First-principles data

| formula | space group | method | elastic tensor component C11 [GPa] | elastic tensor component C12 [GPa] | elastic tensor component C13 [GPa] | elastic tensor component C33 [GPa] | elastic tensor component C44 [GPa] |
|---|---|---|---|---|---|---|---|
| Mg14ZrZn | #187 | DFT-r2SCAN | 71.6 | 38.7 | 20.8 | 97.6 | 24.4 |